First-principles data

Crystal; System; Theory; Remark; Result
a free-standing (010) film of 2 cation layers cut from polar orthorhombic (Pca21) HfO2; polar axis c, bare; LDA on r2SCAN+rVV10 geometries; not checked against measurements; "surface energy (mean of both faces) 2.0 J/m2; energy relative to the bulk monoclinic (P21/c) phase 1697.9 meV per cation; energy of the crystal that it was cut from relative to the bulk monoclinic (P21/c) phase 48.6 meV per cation; magnitude of the difference between its faces' vacuum levels 0.01 eV"
unsupported 8-cation-layer ZrO₂ (-101) slab cleaved from the monoclinic P21/c phase; surface loading of 1 NH₃ for every 35 Å² of each face; PBEsol on r2SCAN+rVV10 geometries; not checked against measurements; "surface energy (mean of both faces, relative to the crystal and free NH3 at 0 K) 0.8 J/m2; energy relative to the bulk monoclinic (P21/c) phase and free NH3 at 0 K 230.1 meV per cation; energy change from the bare film (per NH3 taken up, negative if favorable) -1.121 eV"
free-standing Hf₀.₅Zr₀.₅O₂ slab (parent phase: polar orthorhombic Pca21, orientation: (100), cation layers: 4); c-axis polarization, alternating hafnium and zirconium planes, H₂O uptake of 2 per 26 Å² per side; one-shot HSE06 on r2SCAN+rVV10 orbitals and geometries; the same calculation in r2SCAN+rVV10 missed its lab check; "surface energy (mean of both faces, relative to the crystal and free H2O at 0 K) 0.0 J/m2; energy change from the bare film (per H2O taken up, negative if favorable) -1.100 eV"
freestanding anatase (I41/amd) TiO₂ (001) slab with 2 cation layers; clean surface; PBEsol on r2SCAN+rVV10 geometries; not checked against measurements; "surface energy (mean of both faces) 1.1 J/m2; magnitude of the difference between its faces' vacuum levels 0.00 eV"